{"formula": "Ba4Pb2BiAsSb2", "sg": "No. 6", "xc": "PET-MAD-S 1.6 (machine-learned potential)", "remark": "without LO-TO splitting", "highest Γ-point phonon frequency [cm^-1]": 170}
{"formula": "La2AgAl7", "sg": "No. 115", "xc": "PET-MAD-S 1.6 (machine-learned potential)", "remark": "without LO-TO splitting", "highest Γ-point phonon frequency [cm^-1]": 373}
{"formula": "SrBeSbH", "sg": "No. 156", "xc": "PBEsol", "remark": "without LO-TO splitting", "highest Γ-point phonon frequency [cm^-1]": 1464}
{"formula": "K2NiCl4", "sg": "No. 123", "xc": "r2SCAN", "remark": "without LO-TO splitting", "highest Γ-point phonon frequency [cm^-1]": 358}